Calculated properties

When Ti2FeIr2CuGa2 (#115) (-1.5% biaxial strain in the (001) plane) is calculated with PBEsol, the DOS within ~0.2 eV of E_F is 0.531 states/eV per atom, the spin polarization around the Fermi energy is 11.70 %, the maximum local spin moment is 0.197 μB, the E_strain is 2.743 meV/atom and the average of the two in-plane principal stresses (tension taken as positive) is -1.224 GPa.
We ran rSCAN on Cs2NbBr4I2 (#139) (remark: doubtful: a missing or small moment may come from starting with too little spin, or none) and found that its DOS within ~0.2 eV of E_F is 1.174 states/eV per atom.
We ran r2SCAN on IrCu5 (#155) and found that its DOS within ~0.2 eV of E_F is 0.441 states/eV per atom.
When VPdGa (#194) is calculated with r2SCAN+rVV10 (remark: not the ground state; doubtful), the DOS within ~0.2 eV of E_F is 0.980 states/eV per atom.
We ran LDA on Ir4Ni2Pd3 (#71) and found that its DOS within ~0.2 eV of E_F is 1.632 states/eV per atom.
When Ti4InN2S (#187) is calculated with r2SCAN+SOC, the DOS within ~0.2 eV of E_F is 0.531 states/eV per atom.
We ran LAK on D0a TaNi3 (-1.5% biaxial strain in the (001) plane) and found that its DOS within ~0.2 eV of E_F is 0.567 states/eV per atom.
When ZrPdCuTl (#216) is calculated with r2SCAN, the DOS within ~0.2 eV of E_F is 0.360 states/eV per atom and the mean Fermi speed is 5.220 10⁵ m/s.
We ran r2SCAN on Ni3Cu3Ga2 (#47) (-1.5% biaxial strain in the (010) plane) and found that its DOS within ~0.2 eV of E_F is 0.355 states/eV per atom, its E_strain is 4.080 meV/atom and its average of the two in-plane principal stresses (tension taken as positive) is -3.952 GPa.
When HfPt2 (I4/mmm) is calculated with r2SCAN+rVV10, the DOS within ~0.2 eV of E_F is 0.508 states/eV per atom and the mean Fermi speed is 4.639 10⁵ m/s.
When Pd3Cu3Au2 (#65) (+2% biaxial strain in the (001) plane, other dimensions held) is calculated with r2SCAN, the DOS within ~0.2 eV of E_F is 0.413 states/eV per atom and the average of the two in-plane principal stresses (tension taken as positive) is 6.257 GPa.
When Ti6MoFe (#139) (+2.25% uniaxial strain along [001], other dimensions held) is calculated with PBEsol, the DOS within ~0.2 eV of E_F is 1.390 states/eV per atom, the E_strain is 3.213 meV/atom and the applied uniaxial stress (σ > 0 for tension) is 4.061 GPa.
We ran r2SCAN on AlGeTe3 (#11) and found that its DOS within ~0.2 eV of E_F is 0.368 states/eV per atom.
When ScPtAuCu (#47) (+2.25% biaxial strain in the (001) plane, other dimensions held) is calculated with LDA, the DOS within ~0.2 eV of E_F is 0.721 states/eV per atom and the mean Fermi speed is 3.732 10⁵ m/s.
We ran LDA on MgIrZn2O6 (#146) (at 15 GPa) and found that its DOS within ~0.2 eV of E_F is 0.576 states/eV per atom.
When WCoCu (I4mm) is calculated with PBEsol, the DOS within ~0.2 eV of E_F is 0.675 states/eV per atom and the mean Fermi speed is 1.768 10⁵ m/s.
When WCo4 (I4/m) is calculated with r2SCAN, the DOS within ~0.2 eV of E_F is 0.852 states/eV per atom, the spin polarization around the Fermi energy is -66.53 % and the maximum local spin moment is 1.415 μB.
We ran HSE06 on SrMgZnSi2 (#131) and found that its DOS within ~0.2 eV of E_F is 0.152 states/eV per atom.
When Au3AsSe4 (#215) is calculated with LDA, the DOS within ~0.2 eV of E_F is 0.512 states/eV per atom.
We ran BEEF-vdW on Y2Ni2CGe2 (#12) and found that its DOS within ~0.2 eV of E_F is 0.708 states/eV per atom.
We ran r2SCAN+D3(BJ) on WMo5Al2 (#115) and found that its DOS within ~0.2 eV of E_F is 0.439 states/eV per atom.
We ran LDA on PdO2F (#20) and found that its DOS within ~0.2 eV of E_F is 0.484 states/eV per atom.
We ran rev-vdW-DF2 on CaYLi2Sn2 (#164) and found that its DOS within ~0.2 eV of E_F is 0.469 states/eV per atom.
We ran PBEsol on DyCsSe2 (#166) (remark: doubtful) and found that its DOS within ~0.2 eV of E_F is 1.508 states/eV per atom.